Calculated properties

CuGa2O4 in P-1, triclinic
functional: r2SCAN
cell volume per atom: 11 Å3/atom

KSbF6 in P42/mcm, tetragonal
functional: r²SCAN+rVV10
cell volume per atom: 16 Å3/atom

La2MgNi2 in P4/mbm, tetragonal
functional: phonons alone in PBEsol, at 300 K
electron mean free path at 300 K: 3.7 nm

ordered PbTe0.5Se0.5 in R-3m, rhombohedral
functional: HSE06+D3
E_form: -0.5 eV atom⁻¹

CsNbMoO6 in Imma, orthorhombic
functional: HSE06
calculated Eg^dir: 3.64 eV
density ρ: 5.01 g cm⁻³
formation energy with respect to competing phases: 42 meV/atom

Ti4O5 in I4/m
functional: r²SCAN, from the Fermi surface
average Drude plasma frequency: 4.66 eV

ThTc2Al3 in P6/mmm, hexagonal
functional: PBE
signed spin polarisation of the current (majority +, minority −): 0.0 %

CsGaSbBr7 in Cmc21, orthorhombic
functional: G0W0 from r²SCAN (with r²SCAN's spin-orbit coupling added)
calculated spin-orbit-corrected G0W0 minimum direct gap: 4.82 eV
calculated G0W0+SOC direct–fundamental gap difference: 0.18 eV